Simulation summary

Mo4S5Se2Te (space group Pm), 2D sheet, 3-layer slab
functional: HSE06+D3
energy of cleavage: 0.39 J m⁻²

Ag2Al2SSe3 (space group C2), I substituting for S, 1 in 4
functional: PET-OMat-S (machine-learned potential)
substitution energy E_sub: 1.41 eV

In3Ga2P2Sb3 (space group C2)
functional: DFT-r2SCAN
unit cell dimension a: 13.65 Å
unit-cell parameter b: 6.131 Å
lattice constant c: 9.608 Å

Nb3AlC2N2 (space group P3m1), neutral nitrogen-site vacancy (next to 3 Al and 1 Nb), 32-atom simulation cell, with respect to the elemental phases
functional: DFT-r2SCAN
ΔEf: 4.07 eV

In8As7Sb (space group I-42m), neutral antimony-on-arsenic antisite defect (site 2 of 3), simulation box of 32 atoms
functional: DFT-HSE06
calculated largest energy gap near the Fermi level: 0.320 eV
calculated HOMO-LUMO gap: 0.320 eV

Sr2Ag2Ga(100) surface (space group C2/c), thickness t = 10.0 Å
functional: DFT-r2SCAN
surface energy per unit area: 0.59 J m⁻²

ScZr5Ru4(101) surface (space group P4/mmm), thickness t = 12.7 Å
functional: r2SCAN+rVV10
surface energy per unit area: 2.49 J m⁻²

BaY3Ru (space group P63/mmc), neutral ruthenium-site vacancy, simulation box of 30 atoms
functional: DFT-r2SCAN
average nearest-neighbor outward relaxation at the defect site: -0.007 Å
max. displacement of host atoms: 0.066 Å

wurtzite MgSe (space group P63mc)
functional: HSE06+SOC
calculated largest energy gap near the Fermi level: 3.542 eV
calculated HOMO-LUMO gap: 3.542 eV
experiment: MgSe (zincblende, F-43m): band gap 4.0 eV

Sn3S4Se2, substitutional arsenic impurity at the selenium site in a sheet, dopant: As, 25%
functional: DFT-HSE06
remark: doubtful: the k-mesh, or the interpolation on it, may be too coarse
total spin moment per cell: 0.000 μB
maximum site-projected spin moment: 0.000 μB

ScHfZr2N4 (space group P2/m), neutral carbon interstitial, simulation box of 32 atoms
functional: DFT-HSE06
N(E) within ~0.4 eV of EF: 0.209 states/eV per atom

Ti2TaCo3 (space group P4/mmm), substitutional magnesium impurity at the titanium site, 1-in-8 replacement
functional: DFT-PBEsol
N(E) within ~0.4 eV of EF: 0.888 states/eV per atom

rhombohedral praseodymium aluminate
functional: DFT-PBEsol
unit cell dimension a: 5.317 Å
lattice constant c: 12.84 Å
ρ: 6.845 g cm⁻³
mean NN distance: 1.992 Å
smallest interatomic separation: 1.887 Å
experiment: a = 5.334, c = 12.97 Å (rhombohedral, hexagonal cell)

Sc2CrPt9 (space group P4/mmm), substitutional tantalum impurity at the scandium site, 1-in-4 replacement
functional: r2SCAN+rVV10
N(E) within ~0.4 eV of EF: 0.730 states/eV per atom
spin polarisation in the vicinity of the Fermi level: 32.25 %
total spin moment per cell: 5.989 μB
maximum site-projected spin moment: 3.396 μB

MgAu3Zn4(010) surface (space group C2/m), thickness t = 5.5 Å
functional: DFT-PBEsol
surface energy per unit area: 1.23 J m⁻²

LaAuSi(11-20) surface (space group P-6m2), thickness t = 8.6 Å
functional: DFT-r2SCAN
surface energy per unit area: 1.28 J m⁻²